formula & symmetry & theory & result \\
\hline
Pt$_{4}$MgY$_{2}$Ge$_{3}$ & P-4m2 & r²SCAN & average net Bader charge per Y atom 1.83 e; average net Bader charge per Mg atom 1.59 e; average net Bader charge per Pt atom -1.38 e; average net Bader charge per Ge atom 0.09 e \\
Ir$_{5}$AgS$_{8}$ & F-43m & r²SCAN & average net Bader charge per Ag atom 0.43 e; average net Bader charge per Ir atom 0.56 e; average net Bader charge per S atom -0.40 e \\
Cr3Si-type trimolybdenum silicide & - & r²SCAN & average net Bader charge per Mo atom 0.21 e; average net Bader charge per Si atom -0.62 e \\
PaK$_{3}$Se$_{4}$ & Cmmm & r²SCAN+rVV10 & average net Bader charge per K atom 0.80 e; average net Bader charge per Pa atom 2.18 e; average net Bader charge per Se atom -1.14 e \\
V2Al3 & P4/m & r²SCAN & average net Bader charge per V atom 0.11 e; average net Bader charge per Al atom -0.07 e \\
Ra3Rh(CN)3 & P63/m & r²SCAN & average net Bader charge per Ra atom 1.49 e; average net Bader charge per Rh atom -0.37 e; average net Bader charge per C atom 0.31 e; average net Bader charge per N atom -1.68 e \\
Sr2Pd4SnAs3 & P-4m2 & r²SCAN & average net Bader charge per Sr atom 1.43 e; average net Bader charge per Pd atom -0.49 e; average net Bader charge per Sn atom 0.38 e; average net Bader charge per As atom -0.43 e \\
SnPtO$_{4}$ & C2/m & r²SCAN+rVV10 & average net Bader charge per Pt atom 1.61 e; average net Bader charge per Sn atom 2.48 e; average net Bader charge per O atom -1.02 e \\
FeCoS$_{4}$ & P2/m & r²SCAN & average net Bader charge per Co atom 0.73 e; average net Bader charge per Fe atom 0.82 e; average net Bader charge per S atom -0.39 e \\
C2HCuN4O2 & P212121 & r²SCAN+rVV10 & average net Bader charge per Cu atom 0.83 e; average net Bader charge per C atom 1.28 e; average net Bader charge per O atom -0.51 e; average net Bader charge per N atom -0.63 e; average net Bader charge per H atom 0.16 e \\
C12H22ClNO4 & P21 & r²SCAN+rVV10 & average net Bader charge per C atom 0.36 e; average net Bader charge per H atom 0.10 e; average net Bader charge per O atom -1.17 e; average net Bader charge per N atom -1.12 e; average net Bader charge per Cl atom -0.74 e \\
PdIBr$_{4}$ & P-1 & r²SCAN+rVV10 & average net Bader charge per Pd atom 0.65 e; average net Bader charge per I atom 0.30 e; average net Bader charge per Br atom -0.24 e \\
Mn$_{8}$Ca$_{7}$SrO$_{21}$ & P1 & r²SCAN+U & average net Bader charge per Sr atom 1.59 e; average net Bader charge per Ca atom 1.59 e; average net Bader charge per Mn atom 1.79 e; average net Bader charge per O atom -1.29 e \\
Rb$_{3}$Sb$_{2}$OCl$_{10}$ & I4/mmm & r²SCAN+rVV10 & average net Bader charge per Rb atom 0.88 e; average net Bader charge per Sb atom 2.32 e; average net Bader charge per O atom -1.24 e; average net Bader charge per Cl atom -0.60 e \\
Al$_{3}$Cu$_{2}$PtZr$_{3}$ & P-62m & r²SCAN & average net Bader charge per Zr atom 1.50 e; average net Bader charge per Pt atom -3.81 e; average net Bader charge per Cu atom -2.23 e; average net Bader charge per Al atom 1.26 e \\
BaP$_{3}$ & C2/m & r²SCAN & average net Bader charge per Ba atom 1.39 e; average net Bader charge per P atom -0.46 e \\